{"compound": "Heusler InAg2Li", "method": "PBE+D3(BJ)", "bulk modulus K [GPa]": 74}
{"compound": "cubic AlCo4SiO8", "space_group": "#216", "method": "GGA-PBE", "lattice parameter a [Å]": 8.215, "volumetric mass density [g cm⁻³]": 5.017, "mean nearest-neighbour (NN) spacing [Å]": 1.811, "minimum distance from O to its nearest neighbors [Å]": 1.676, "longest O bond length in the first coordination shell [Å]": 1.778}
{"compound": "tetragonal SnZr2Ba3O9", "space_group": "#123", "method": "rigid-ion Morse (force field)", "GH [GPa]": 101.0, "modulus of elasticity (Hill average) [GPa]": 253.2, "stiffness matrix element C11 [GPa]": 342.9, "stiffness matrix element C12 [GPa]": 86.67, "stiffness matrix element C13 [GPa]": 87.99, "stiffness matrix element C33 [GPa]": 333.6}
{"compound": "rhombohedral ordered NaCl0.5I0.5", "space_group": "#166", "method": "GGA-PBEsol", "formation enthalpy [eV atom⁻¹]": -1.6}
{"compound": "tetragonal GeS2", "space_group": "I-42d", "method": "B3PW91", "theoretical energy band gap [eV]": 3.6, "measured": "GeS2 (amorphous): optical gap = 3.15 eV"}
{"compound": "hcp iron", "space_group": "#194", "method": "GGA-PBEsol", "bulk modulus K [GPa]": 325, "measured": "Fe (Im-3m): bulk modulus = 167 GPa (298 K)"}
{"compound": "orthorhombic SnTiCa2O6", "space_group": "#25", "method": "GGA-PBE", "me* [m₀]": 1.81}
{"compound": "monoclinic NbTa5C3", "space_group": "#8", "method": "PET-MAD-S 1.6 (machine-learned potential)", "bulk modulus K [GPa]": 246}